Calculated properties

ωB97M-V/SMD//B3LYP-D4 with no outer waters gives aqueous [Sn(NH2OH)2(H2O)2]²⁺ (distorted seesaw, singlet, ligand bound by 2 O on N, protonated at amine N ×2; ligand, in any protonation state: hydroxylamine) an IAO partial charge of Sn of 1.18 e, a mean IAO partial charge per coordinated NH2OH of 0.26 e, an average net charge per water ligand from IAO population analysis of 0.15 e and a most positive H atomic charge (IAO) of 0.435 e.

ωB97M-V/SMD//B3LYP-D4 with no outer waters predicts that [Sn(C2H8N2)(OH)]⁺ dissolved in water (distorted trigonal pyramidal, singlet, ligand bound by 2 amine N; ligand, in any protonation state: ethylenediamine) has an IAO partial charge of Sn of 1.07 e, an intrinsic atomic orbital charge on the ethylenediamine ligand of 0.53 e, an OH ligand charge (IAO) of -0.60 e and a most positive H atomic charge (IAO) of 0.384 e.